Simulation summary

r2SCAN gives K2EuGeSe5 [P2_1/c] an atomisation energy per atom of 3.48 eV atom⁻¹.
diffusion Monte Carlo gives chlorargyrite (AgCl) (using the r²SCAN-relaxed structure) an atomisation energy per atom of 2.64 eV atom⁻¹. When AgCl (Fm-3m) is measured, the cohesive energy is 127 kcal/mol.
r2SCAN predicts that InBr3 [C2/m] has an atomisation energy per atom of 2.61 eV atom⁻¹. Experimentally, it has a cohesive energy of 2.59 eV per atom (heats of formation).
r2SCAN gives D019 YAl3 an atomisation energy per atom of 4.19 eV atom⁻¹.
r2SCAN gives B2 FeAl an atomisation energy per atom of 4.33 eV atom⁻¹.
r2SCAN+rVV10 predicts that γ-Ge3N4 [Fd-3m] has an atomisation energy per atom of 4.63 eV atom⁻¹.
r2SCAN predicts that CsLu7S11 [Cmce] has an atomisation energy per atom of 5.62 eV atom⁻¹.
AFQMC gives Na2MoO4 [Fd-3m] (using the r²SCAN-relaxed structure) an atomisation energy per atom of 4.96 eV atom⁻¹.
r2SCAN+rVV10 predicts that Tl4PbTe3 [I4/mcm] has an atomisation energy per atom of 2.90 eV atom⁻¹.
r2SCAN predicts that B1 LaTe has an atomisation energy per atom of 4.94 eV atom⁻¹.
r2SCAN predicts that La2O2(SO4) [C2/c] has an atomisation energy per atom of 6.04 eV atom⁻¹.
r2SCAN+rVV10 predicts that CeTe3 [Cmcm] has an atomisation energy per atom of 4.14 eV atom⁻¹.
r2SCAN gives B2 LaMg an atomisation energy per atom of 2.95 eV atom⁻¹.
r2SCAN gives orthorhombic perovskite CaZrO3 an atomisation energy per atom of 6.84 eV atom⁻¹.
r2SCAN predicts that type-II clathrate Na3Si17 has an atomisation energy per atom of 4.13 eV atom⁻¹.
r2SCAN gives CaB6 [Pm-3m] an atomisation energy per atom of 6.08 eV atom⁻¹.
RPA predicts that wolframite-type MgWO4 (using the r²SCAN-relaxed structure) has an atomisation energy per atom of 5.86 eV atom⁻¹.
diffusion Monte Carlo gives Li2WO4 [R-3] (on the r2SCAN structure) an atomisation energy per atom of 5.55 eV atom⁻¹.
r2SCAN predicts that 1T-ZrS2 [P-3m1] has an atomisation energy per atom of 5.66 eV atom⁻¹. Measurements on it find a cohesive energy of 5.98 eV per atom (heats of formation).
r2SCAN+rVV10 predicts that Ca10Ge16B6O51 [Pba2] has an atomisation energy per atom of 5.74 eV atom⁻¹.
r2SCAN gives B2 RuAl an atomisation energy per atom of 5.66 eV atom⁻¹.
r2SCAN gives BaCuTeF [P4/nmm] an atomisation energy per atom of 4.41 eV atom⁻¹.
r2SCAN predicts that demicheleite-(I) (BiSI) has an atomisation energy per atom of 2.65 eV atom⁻¹.
r2SCAN gives X2-Y2SiO5 [C2/c] an atomisation energy per atom of 7.04 eV atom⁻¹.